Calculated properties

With mBEEF, we obtain for a (100) slab of RhLaNP (space group P4/nmm) (3.9 Å slab) (remark: doubtful: it includes the strain energy of another functional's geometry) a surface energy of 1.1 J/m².
With HISS, we obtain for P substituting for N (site 4 of 5) in ScInAl2N4 (space group R-3m) (3.12% P) a theoretical widest gap near the Fermi level of 2.479 eV and a theoretical gap between filled and empty levels of 2.479 eV.
Calculations on GaBa₆Sb₂ (space group P6̄2m) with PET-MAD-S 1.6 (machine-learned potential) yield a bulk modulus of 24 GPa.
With DFT (r2SCAN), we obtain for ordered Sc₀.₂₅In₀.₅Ga₀.₂₅N (space group Cm) a volume of 12 Å³ per atom.
With hybrid DFT (HSE06), we obtain for Se incorporated on the Te sublattice (Se_Te) (site 2 of 2) in ordered Ba₀.₅Sr₀.₅AgTeF (space group P4mm) (1 out of 8) a theoretical widest gap near the Fermi level of 2.203 eV and a theoretical gap between filled and empty levels of 2.203 eV.
Calculations on a neutral Ag-on-As antisite (4-fold site) in Ba2Ag4BiAs3 (space group P-4m2) (30-atom cell) with HSEsol yield a density of states within about 0.4 eV of the Fermi level of 0.232 states/eV per atom.
With r2SCAN+SOC, we obtain for Al incorporated on the Sn sublattice (Al_Sn) in SnPt₃Sc₂ (space group P3̄m1) (1 out of 6) a density of states within about 0.4 eV of the Fermi level of 0.458 states/eV per atom.
With DFT (r2SCAN), we obtain for ordered Rb₀.₅Cs₀.₅Au₂As (space group F222) (remark: doubtful) a refractive index at 589 nm of 2.867.
With DFT (r2SCAN), we obtain for a (101̄0) slab of Ni₆Ge₂Si (space group P6̄2m) (11.1 Å slab) a work function of 4.9 eV.
With r2SCAN+rVV10, we obtain for O incorporated on the N sublattice (O_N) in VLaN₂ (space group P3₁) (1 out of 18) a substitution energy of -2.0 eV.
Calculations on AuV₂S₄ (space group Imm2) with DFT (r2SCAN) yield a reflectance at 589 nm of 45.89 %, a refractive index at 589 nm of 3.280, a refractive index at 193 nm of 1.697 and an extinction coefficient at 193 nm of 2.041.
Calculations on La8FeGa2 (space group P-1) with hybrid DFT (HSE06) yield a density of states within about 0.4 eV of the Fermi level of 0.742 states/eV per atom.
With hybrid DFT (HSE06), we obtain for the neutral H interstitial (Hᵢ) in Cu₂VNbGe₄ (space group P4mm) (simulation box of 32 atoms) a density of states within about 0.4 eV of the Fermi level of 0.175 states/eV per atom.
With DFT (r2SCAN), we obtain for a (110) slab of Ag₅Zr (space group P4/mmm) (4.1 Å slab) a work function of 4.0 eV.
With DFT (PBEsol), we obtain for a (10-10) film of Pd₃Ti₃Ge₂Si (~11 Å thick, indexed on the ordered crystal's axes, outermost Ge replaced by Pt) a theoretical band gap of 0.0 eV.
With HSE06+D3, we obtain for BiSbSSeTe (space group Pm) a theoretical band gap of 0.5 eV.
With hybrid DFT (HSE06), we obtain for a neutral N interstitial in Fe6Al2B (space group P-62m) (27-atom cell) a density of states within about 0.4 eV of the Fermi level of 0.277 states/eV per atom, a spin polarisation near the Fermi level of -38.74 %, a net spin moment of the cell of 45.59 μB and a largest spin moment on one atom of 2.851 μB.
With TPSS, we obtain for a neutral vacancy on the Ir sublattice (V_Ir) (next to 8 Ir and 4 Rh) in Rh₂Ir₃ (space group I4/mmm) (simulation box of 25 atoms) a density of states within about 0.4 eV of the Fermi level of 1.117 states/eV per atom.
Calculations on K₂H₂SSe (space group P1̄) with DFT (PBEsol) yield a volume of 24 Å³ per atom.
Calculations on a neutral vacancy on the Al sublattice (V_Al) (site 4 of 4) in Al₃P₂As (space group P4̄m2) (simulation box of 48 atoms) with DFT-LDA (remark: doubtful) yield a net spin moment of the cell of 0.002 μB and a largest spin moment on one atom of 0.000 μB.
Calculations on a (100) slab of NiCuLaGe₂ (space group P4/nmm) (6.3 Å slab) with r2SCAN+rVV10 yield a surface energy of 1.6 J/m².
With hybrid DFT (HSE06), we obtain for a neutral vacancy on the Ta sublattice (V_Ta) in ordered HfTa₀.₅Nb₀.₅C₂ (space group R3̄m) (simulation box of 32 atoms) (remark: doubtful: the average over energy may be far from the value at the Fermi level itself, and can even change the other way) a density of states within about 0.4 eV of the Fermi level of 0.206 states/eV per atom.
Calculations on Bi incorporated on the Sb sublattice (Bi_Sb) in Rh₅Sr₂Sb₄ (space group Fmmm) (1 out of 12) with hybrid DFT (HSE06) (remark: doubtful: it includes the strain energy of another functional's geometry) yield a substitution energy of 0.8 eV.
Calculations on LiBa2AgP2 (space group P-6m2) with DFT (PBEsol) yield a mean electron effective mass of 0.46 electron masses.